We ran rev-vdW-DF2 on Br in place of one Al atom in the top plane of the Al/Rh-terminated RhAl(110) surface (Br relaxes off the site) and found that its vertical offset of Br above the highest atoms of the clean substrate is 1.42 Å, its off-centre displacement of the bromine atom is 1.75 Å, its shortest Br–Al distance is 2.53 Å, its shortest Br–Rh distance is 2.71 Å, its q_Bader(Br) is -0.51 e and its maximum host-atom displacement Δr_max is 0.13 Å.
When a Zn atom (bonded to 4 O at 1.94 to 2.08 Å) in amorphous oxide of Ga and Zn in the atomic ratio 1:5 (melt-quench model no. 1, without defects) is calculated with r2SCAN with semicore states (remark: such values missed their lab check; a learned potential made the glass), the ⁶⁷Zn quadrupole coupling C_Q (eQV_zz/h) is 13.2 MHz.